Computed values

Formula; Symmetry; Case; Theory; Remark; Work function [eV]; lab value
Cl1 H1 Lu1; -; neutral chlorine-site vacancy (V_Cl) in a sheet, supercell size: 24 atoms; LDA; doubtful; 4.0; -
Hf2 Ni1 P1; P21/m; (010) slab, film thickness 7.1 Å; PBEsol; -; 3.8; -
Mn1 Rh2 Ti1; P4/mmm; (110) slab, film thickness 4.3 Å; PBEsol; -; 4.5; -
Bi2 Mg1 Zr6; P-62m; (10-10) slab, film thickness 20.2 Å; r2SCAN+SOC; -; 3.5; -
HfZrN2; Pmmn; (010) surface, 6.8 Å film; PBEsol; -; 2.3; -
C1 Mg2 Rh6; Fm-3m; (111) slab, film thickness 9.0 Å; r2SCAN+D3(BJ); -; 4.7; -
Ge3 Ti4 V1; I4/mcm; (101) slab, film thickness 6.6 Å; r2SCAN; -; 3.8; -
In2 Pd8 Zn1; -; slab cut parallel to the (110) plane, approximately 12 Å thick, indexed in the ordered unit cell, with Cd on the outermost In sites; HSE06; -; 4.5; -
Nb1 Se1 Si1; P4/nmm; nanosheet, 2 layers thick; HSE06+D3(BJ); doubtful; 4.6; -
Sb1 Y2; P4/nmm; (100) slab, film thickness 6.6 Å; HSE06; -; 3.1; -
Ag8 Au2 In1; C2/m; (110) slab, film thickness 7.9 Å; r2SCAN+rVV10+SOC; -; 4.3; -
N1 Nb3; Pnma; (100) slab, film thickness 13.7 Å; BEEF-vdW; -; 3.9; -
Ag6 Al1; -; slab cut parallel to the (101) plane, thickness ≈ 9 Å, indexed as {771} in the underlying cubic cell, Cu substituted for the outermost Ag; PBEsol; -; 4.3; -
Nb1 Pd6 Pt2; C2/m; (001) slab, film thickness 5.9 Å; r2SCAN+D3(BJ); -; 5.0; -
Ag1 Cu7; I4/mmm; (100) slab, film thickness 5.5 Å; r2SCAN; -; 4.5; -
Co1 Cu2 Ni1; R-3m; (11-20) slab, film thickness 3.7 Å; optB88-vdW; -; 4.5; -
Sc4Pt2CuZn; -; (11-20) film, about 9 Å thick ({110} on the underlying cubic axes); HSE06; -; 3.7; -
PtAg3; -; (010) film, about 8 Å thick ({110} on the underlying cubic axes), with Cu for the outermost Ag; LDA; -; 5.0; -
Au6 Pd2 Ta1; C2/m; (100) slab, film thickness 11.7 Å; PBEsol; -; 4.8; -
Fe3GeTe2; P63/mmc; sheet, 1 layer; TM; -; 4.3; -
Ga2 Ru3 V3; R3m; (11-20) slab, film thickness 10.5 Å; r2SCAN; -; 4.6; -
In4 La1 Pd2 Y1; Amm2; (010) slab, film thickness 6.8 Å; r2SCAN; -; 3.8; -
C6 Ti3 V2 Zr1; C2/m; (110) slab, film thickness 8.7 Å; PBEsol; -; 4.0; -
heazlewoodite-type trinickel diselenide; -; (0001) slab, film thickness 14.2 Å; v2-sregTM; -; 5.3; -
Fe1 Pt2 Ti1; -; slab cut parallel to the (100) plane, ~8 Å slab cut parallel to {110} of the tetragonal parent structure, with Ru occupying the outermost Fe sites; r2SCAN; doubtful; 4.7; -
Ta5 W3; P4/mmm; (110) slab, film thickness 11.4 Å; optB88-vdW; -; 4.4; -
platinum; P63/mmc; (10-10) slab, film thickness 9.5 Å; r2SCAN; -; 5.6; Pt (Fm-3m): work function 5.3 eV (electrode metal)
dinickel silicide; -; slab cut parallel to the (100) plane, thickness ≈ 8 Å, Co substituted for the outermost Ni; LDA; doubtful; 5.0; -
Pt7 Sb2 Sn1; I4/mmm; (100) slab, film thickness 5.9 Å; PBEsol; -; 4.7; -
Al1 Ga1 Zn2 Zr2; P-6m2; (11-20) slab, film thickness 8.5 Å; PBEsol; -; 4.5; -
Ag3 Pd1; Pmmn; (100) slab, film thickness 7.0 Å; PBEsol; doubtful; 4.7; -
TiRhCu2; I4/mmm; (100) surface, 7.1 Å film; rMS-RPBEl; -; 4.2; -